DFT results

PbCu16Cd8Si7Te8S24 in Cm, (10-1) surface by r²SCAN (remark: may be polar) -> γ_surf 0.42 J/m²
ordered Mg3.25Zn1.75SbO7F in I-42m by r²SCAN -> bulk modulus B 137 GPa
KNaLi2Ge12P12 in Pm by HSE -> computed min. direct gap 1.53 eV
ordered LaIn0.5Al0.5O3 in Cmc21 by HSE -> computed bandgap energy 4.11 eV
YIn2(BO3)3 in C2/c by HSE -> volume 10.9 Å³/atom
HfSi2 in Cmcm by r²SCAN -> crystallographic density D_x 7.64 g/cm^3, signed distance to the hull of all other phases (positive above) 90 meV per atom, cohesive energy 5.71 eV atom⁻¹, DOS at the Fermi level 0.28 per eV per atom [experiment: HfSi2 (C49, Cmcm): density = 8030 kg/m³]
La3Cu2Sb4 in I-42d, (310) surface by r²SCAN -> γ_surf 0.86 J/m²
Ca6Bi2S9 in Cmcm, neutral vacancy on the S sublattice, S-rich growth conditions by r2SCAN+rVV10 -> E_form 2.55 eV
Au2Ta21C7S28 in R3 by r²SCAN -> crystallographic density D_x 7.44 g/cm^3, signed distance to the hull of all other phases (positive above) 33 meV per atom, cohesive energy 6.40 eV atom⁻¹, DOS at the Fermi level 0.28 per eV per atom
AlB2-type gadolinium diboride, (11-22) surface by r²SCAN -> work function φ 2.92 eV
ordered Zr0.8Ti0.2C in R-3m by r²SCAN -> total magnetic moment per atom 0.00 μB/atom
CdIn2SnN4 in I-42m by HSE -> computed bandgap energy 0.53 eV
Ca3Hf5Zr2N10 in C2/m by r²SCAN -> bulk modulus B 216 GPa
Li2MgCl4 in Imma, (103) surface by r2SCAN+rVV10 (remark: perhaps lowered by a distortion) -> γ_surf 0.39 J/m²
NaHfIr4AlSi2 in P4/mmm, (001) surface, sites: 2 by RPA, on RPBE's structures -> CO adsorption energy (RPA) 0.01 eV
W2Co3Ru3 in Pm by r²SCAN -> E_f 0.03 eV atom⁻¹